First-principles data

Calculations on a shorted capacitor of polar (Pca21) Hf0.5Zr0.5O2 (111) between Ru(0001) electrodes (6 cation planes thick, ordered alloy, hcp Ru strained to fit the film, abrupt single-domain model, polarization counted from cubic fluorite, polarized from bottom to top, with one added O atom just under cation plane 2 from the bottom (by its place in the cubic fluorite), one per 45 Å², neutral cell) with RPBE on r2SCAN+rVV10 geometries (remark: not checked against measurements; the defect is spread over several sites) yield a formation energy of the added O (relative to O2 at 0 K, uncorrected) of -1.20 eV.